Q: What does r2SCAN + T-matrix and Boltzmann transport give for Cr_C in β-silicon carbide (defect charge +2, 2S = 2, off-center Cr (vacancy-interstitial-like geometry), phonon-carrier scattering not included) (remark: this method missed its lab check on dopants that give free carriers; the defect's scattering is probably a little low; leaves out scattering by the defect's spin or reorientation; may not be converged in the phonon mesh; rough, as a distortion around the defect is nearly unstable; the force constants are rough)?
A: The lattice thermal conductivity at 300 K for a defect concentration of 1 × 10¹⁷ cm⁻³ is 501 W m-1 K-1, the 300 K lattice thermal conductivity at a defect density of 1E18 cm-3 is 472 W m-1 K-1, the lattice thermal conductivity at 300 K for a defect concentration of 1 × 10¹⁹ cm⁻³ is 335 W m-1 K-1 and the lattice heat conductivity for 1 × 10²⁰ defects per cubic centimetre at 300 K is 141 W m-1 K-1.